Calculated properties

Within DFT-PBEsol, the (001) surface of Ta2MoGe2Si4 (C2) (13.2 Å film) is found to have an electron work function of 4.17 eV. Within DFT-r2SCAN, a gallium dopant on an antimony site in cubic Ti<sub>3</sub>Sb (12.5% Ga) is found to have a cell parameter a of 5.190 Å, a ⟨d<sub>NN</sub>⟩ (dopant site, 12-fold coordination) of 2.846 Å and a volume change per atom of -0.973 %. Within DFT-r2SCAN, a neutral vacant cobalt site (next to 6 Co) in monoclinic TiNb<sub>3</sub>Co<sub>7</sub>Cu (Cm, monoclinic) (36-atom cell, from the pure elements) (remark: doubtful: the cells may be in different spin or electronic states, so their differences needn't come from the stated change) is found to have a defect formation energy of -0.33 eV. Within DFT-PBEsol, neutral antisite chromium on the platinum sublattice (12-fold site) in tetragonal CrPt<sub>5</sub>P (P4/mmm, tetragonal) (28-atom cell) (remark: doubtful) is found to have an average outward breathing displacement of the defect's nearest neighbours of -0.042 Å and a largest displacement magnitude among host-lattice atoms of 0.048 Å. Within DFT-PBEsol, monoclinic YPt<sub>2</sub>In (P2<sub>1</sub>/m, monoclinic) is found to have a calculated E<sub>gap</sub> of 0.00 eV. monoclinic Mg<sub>2</sub>Cr<sub>2</sub>O<sub>7</sub> (110) (C2/m, monoclinic) (14.8 Å film) was studied in DFT (LDA) (remark: doubtful: it includes the strain energy of another functional's geometry), where its surface energy equals 0.93 J/m^2. Within HSEsol, the (100) surface of MgCdZn2O4 (I-4m2) (11.1 Å film) is found to have a calculated E<sub>g</sub>^dir of 2.472 eV. Within M08-SO, trigonal ZnS (P3m1, trigonal) is found to have a calculated widest band gap in the vicinity of the Fermi level of 5.244 eV and a calculated HOMO-LUMO gap of 5.244 eV. When ZnS (phase not stated) is measured, the band gap is 3.8 eV (direct). Within MACE-MPA-0 (machine-learned potential), Cr2NbMoN4 (P3m1) is found to have an elastic tensor component C<sub>44</sub> of 122.9 GPa, an isotropic Poisson ratio (VRH) of 0.312, an aggregate compressional wave velocity V<sub>P</sub> of 8.329 km s⁻¹, a polycrystalline transverse sound velocity of 4.357 km s⁻¹ and an elastic Debye temperature θ<sub>D</sub> of 685.0 K. Within DFT-PBEsol, tetragonal MgCdSn<sub>2</sub>F<sub>12</sub> (I4/mmm, tetragonal) is found to have a volume of 17.8 Å3/atom. orthorhombic Ca<sub>2</sub>CdBi<sub>2</sub> (100) (Cmc2<sub>1</sub>, orthorhombic) (9.5 Å film) was studied in HSE03+SOC, where its calculated E<sub>gap</sub> equals 0.17 eV. A nickel dopant on a tungsten site in cubic WO<sub>3</sub> (1 in 8) was studied in DFT-r2SCAN, where its ΔE<sub>sub</sub> equals 10.88 eV. tetragonal Y<sub>4</sub>ZnAl<sub>3</sub> (110) (P4/mmm, tetragonal) (7.5 Å film) was studied in DFT-HSE06 (remark: doubtful: it includes the strain energy of another functional's geometry), where its surface energy equals 1.20 J/m^2. tetragonal VCo<sub>2</sub>Ga<sub>3</sub> (P4/mmm, tetragonal) was studied in HSEsol, where its mean density of states in a window of roughly ±0.4 eV centred on E<sub>F</sub> equals 0.315 states/eV per atom. Within DFT-HSE06, cubic WN<sub>2</sub> (Fd-3m, cubic) is found to have a calculated widest band gap in the vicinity of the Fermi level of 1.313 eV and a calculated HOMO-LUMO gap of 1.313 eV. monoclinic Ac<sub>2</sub>CoSnO<sub>6</sub> (C2/m, monoclinic) was studied in SOGGA (remark: not the ground state; doubtful), where its calculated widest band gap in the vicinity of the Fermi level equals 0.714 eV. A sheet of HfZrVS6 (R3) (1 layer) was studied in PBEsol+DMFT, where its largest persistent d-electron local moment in the paramagnet equals 1.102 Bohr magnetons, its largest instantaneous d-shell magnetic moment equals 1.884 Bohr magnetons and its quasiparticle mass enhancement equals 2.135. Within DFT-r2SCAN, a (100) slab of CsHSe (about 10 Å thick (on the ordered crystal's own axes), with Na for the outermost Cs) is found to have a conduction band minimum below the vacuum level of 2.12 eV. Within DFT-PBEsol, orthorhombic FeCoNi<sub>4</sub> (110) (Pmm2, orthorhombic) (6.0 Å film) (remark: doubtful) is found to have a spin polarization near the Fermi level of -68.53 %. A neutral Pt vacancy in TiMo5PtAl (Pmm2) (32-atom cell) was studied in PBEsol+DMFT, where its largest persistent d-electron local moment in the paramagnet equals 0.151 Bohr magnetons and its largest instantaneous d-shell magnetic moment equals 1.784 Bohr magnetons. The (110) surface of Hf2NiAg3 (P4mm) (7.2 Å film) was studied in PET-OMat-S (machine-learned potential), where its surface energy equals 1.34 J/m^2. Within MACE-MPA-0 (machine-learned potential), monoclinic Mg<sub>4</sub>ZnCdO<sub>6</sub> (C2, monoclinic) is found to have a formation enthalpy of -2.28 eV atom⁻¹. A lead dopant on a lithium site in orthorhombic LiNb<sub>3</sub>O<sub>8</sub> (Cmcm, orthorhombic) (1 in 4) was studied in DFT-PBEsol (remark: doubtful), where its lattice parameter b equals 20.52 Å. Within DFT (LDA), cubic ZrCuGa (110) (F-43m, cubic) (6.3 Å film) (remark: doubtful: it includes the strain energy of another functional's geometry) is found to have a surface energy of 2.19 J/m^2. Within DFT-HSE06, monoclinic Ti<sub>2</sub>Se (100) (C2/m, monoclinic) (6.9 Å film) is found to have an electron work function of 4.00 eV. Within DFT-PBEsol, Zr substituting for La in LaRuFeSi2 (I-4m2) (1 in 5) is found to have a ΔE<sub>sub</sub> of 0.62 eV. Within DFT (LDA), a neutral Ag vacancy (11-fold site) in Ag5InF8 (I-4) (28-atom cell, from the pure elements) (remark: doubtful: it includes the strain energy of another functional's geometry) is found to have a defect formation energy of 0.50 eV. Within PET-MAD-S 1.6 (machine-learned potential), Pb substituting for Ba in BaHgSnS4 (Ama2) (1 in 4) is found to have a ΔE<sub>sub</sub> of 4.28 eV. Within r2SCAN+D4, C substituting for N (site 1 of 2) in Ga5AlN2As4 (Cm) (1 in 6) is found to have a mean density of states in a window of roughly ±0.4 eV centred on E<sub>F</sub> of 0.111 states/eV per atom. Within PET-MAD-S 1.6+D3(BJ) (machine-learned potential), monoclinic Sc<sub>3</sub>Ag<sub>3</sub>Te<sub>4</sub>Se<sub>2</sub> (C2/m, monoclinic) is found to have a Hill-averaged shear modulus G<sub>H</sub> of 18.81 GPa, an E<sub>Hill</sub> of 51.09 GPa, a max. Γ phonon freq. (computed cell) of 251.7 cm-1, an alloy formation enthalpy from the P-3m1 parent compounds ScAgTe<sub>2</sub> and ScAgSe<sub>2</sub> of 3.149 meV atom⁻¹, an isotropic Poisson ratio (VRH) of 0.358 and an aggregate compressional wave velocity V<sub>P</sub> of 3.644 km s⁻¹. Within vdW-DF2, cubic IrAsTe (P2<sub>1</sub>3, cubic) is found to have a volume of 22.7 Å3/atom. La substituting for Ce in CeMnNi4 (F-43m) (1 in 4) was studied in DFT-PBEsol, where its cell parameter a equals 6.872 Å, its ⟨d<sub>NN</sub>⟩ (dopant site, 16-fold coordination) equals 2.918 Å and its volume change per atom equals 1.184 %.